{"compound": "Ta₂O₅ model cluster TaO(OH)₂-OTaO(OH)₂ at the third transition state of its tantalum–oxygen bond cleavage by HF in aqueous medium", "system": "4 further explicit waters, etchant at 1 mol/L, a path on which the metal first binds the new group; at this point: Ta-O breaks", "method": "ωB97M-V/SMD//B3LYP-D4", "remark": "the vibrations don't confirm a saddle", "Wiberg index of the scissile Ta–O bond to the leaving group": 0.04, "IAO net charge q(Ta) of the central atom [e]": 1.97, "IAO atomic charge on the departing O atom [e]": -0.78}